cubic MoW in Fd-3m, no. 227, dilute Si solute by DFT-r2SCAN (remark: it replaces W; with a chemical potential of 0.0 eV for the replaced atom) → heat of solution from its element -0.07 eV
Cu3Al in Pmmn, dilute Ba solute by DFT-r2SCAN (remark: it replaces Al; with a chemical potential of -0.69 eV for the replaced atom) → heat of solution from its element 3.96 eV